Task: estimate the B2GP-PLYP-D3(BJ)//ωB97X-D3(BJ) result for the splitting of a free MoO2ClBr molecule into neutral MoOClBr and O fragments (remark: not checked against measurements).
Answer: BDE at 0 K 6.41 eV

Task: estimate the r2SCAN-D4//ωB97X-D3(BJ) result for the gas-phase dissociation AsCl2(NHtBu) → AsCl2 + NHtBu (remark: not checked against measurements).
Answer: BDE at 0 K 2.62 eV

Task: estimate the PBE0-D3(BJ)//ωB97X-D3(BJ) result for vapor-phase GeH2(OH) splitting into neutral GeH2 and OH fragments (remark: not checked against measurements).
Answer: BDE at 0 K 3.16 eV

Q: What does CCSD(T)//ωB97X-D3(BJ) give for the gas-phase dissociation C3H8 → nPr + H (parent molecule: propane) (remark: not checked against measurements)?
A: The BDE at 0 K is 4.29 eV.

Q: What does B2GP-PLYP-D3(BJ)//ωB97X-D3(BJ) give for the gas-phase dissociation Zn(CF3)2 → Zn(CF3) + CF3 (remark: not checked against measurements)?
A: The BDE at 0 K is 2.96 eV.

Q: What does ωB97M-V//ωB97X-D3(BJ) give for the gas-phase dissociation GeCl3(OMe) → GeCl3 + OCH3 (remark: not checked against measurements)?
A: The BDE at 0 K is 3.57 eV.

Q: What does PBE0-D3(BJ)//ωB97X-D3(BJ) give for the splitting of a free SiFBrI molecule into neutral SiFI and Br fragments (remark: not checked against measurements)?
A: The BDE at 0 K is 2.34 eV.

Task: estimate the PBE0-D3(BJ)//ωB97X-D3(BJ) result for the gas-phase dissociation BMe2Cl → BMeCl + CH3 (remark: not checked against measurements).
Answer: BDE at 0 K 4.36 eV

Task: estimate the r2SCAN-D4//ωB97X-D3(BJ) result for the gas-phase dissociation Si(SiCl3)Cl2 → Si(SiCl3)Cl + Cl (remark: not checked against measurements).
Answer: BDE at 0 K 3.75 eV

Task: estimate the PBE0-D3(BJ)//ωB97X-D3(BJ) result for the gas-phase dissociation MoCl3Br2 → MoCl2Br2 + Cl (remark: not checked against measurements).
Answer: BDE at 0 K 1.85 eV

Q: What does r2SCAN-D4//ωB97X-D3(BJ) give for the gas-phase dissociation Co(CO)(NO)(PF3) → Co(CO)(PF3) + NO (remark: not checked against measurements; the double hybrid and the other functionals disagree)?
A: The BDE at 0 K is 2.67 eV.

Q: What does B2GP-PLYP-D3(BJ)//ωB97X-D3(BJ) give for the gas-phase dissociation PCl2(NEtMe) → PCl2 + NEtMe (remark: not checked against measurements)?
A: The BDE at 0 K is 3.08 eV.

Q: What does B2GP-PLYP-D3(BJ)//ωB97X-D3(BJ) give for the gas-phase dissociation Hf(OiPr) → Hf + OiPr (remark: not checked against measurements; an atom's spin-orbit lowering may be too small)?
A: The BDE at 0 K is 5.43 eV.

Q: What does CCSD(T)//ωB97X-D3(BJ) give for the splitting of a free CHF2Cl molecule into neutral CHFCl and F fragments (remark: not checked against measurements)?
A: The BDE at 0 K is 5.04 eV.

Q: What does CCSD(T)//ωB97X-D3(BJ) give for the splitting of a free RuBr(CO)3 molecule into neutral Ru(CO)3 and Br fragments (remark: not checked against measurements)?
A: The BDE at 0 K is 2.95 eV.

Task: estimate the ωB97M-V//ωB97X-D3(BJ) result for the gas-phase dissociation MoCl4 → MoCl3 + Cl (remark: not checked against measurements).
Answer: BDE at 0 K 3.30 eV